Computed values

Formula & Space group & Case & Functional & Remark & Substitution energy E_sub [eV] \\
\hline
Ta₃Mn & No. 123 & Zr-for-Ta substitution (13-fold site), 1 of 24 replaced & HSE06 & doubtful: it includes the strain energy of another functional's geometry & 0.57 \\
MnPdTe2 & R3m & P substituting for Te (next to 3 Mn and 1 Pd), 1 in 14 & LDA & doubtful: it includes the strain energy of another functional's geometry & 0.24 \\
CuAsO4 & I-4 & Au substituting for Cu, 1 in 4 & HSE06 & doubtful: it includes the strain energy of another functional's geometry & 0.73 \\
Mg3BN3 & P4/mmm & In substituting for Mg (4-fold site), 1 in 24 & optB86b-vdW & doubtful: it includes the strain energy of another functional's geometry & 2.61 \\
rhombohedral NaNbO₃ & No. 161 & Pb-for-Na substitution, 1 of 8 replaced & LDA & doubtful: it includes the strain energy of another functional's geometry & 1.82 \\
BaHf₂O₅ & No. 12 & Ca-for-Ba substitution (12-fold site), 1 of 6 replaced & HSE06 & - & 0.47 \\
Rb₂CaBr₄ & No. 12 & Se-for-Br substitution (next to 2 Ca), 1 of 20 replaced & r2SCAN+D3(BJ)-ATM & doubtful: it includes the strain energy of another functional's geometry & 2.78 \\
Ba₂Ga₇Sn & No. 21 & Cu-for-Ga substitution (site 3 of 5), 1 of 21 replaced & PBEsol & - & 0.40 \\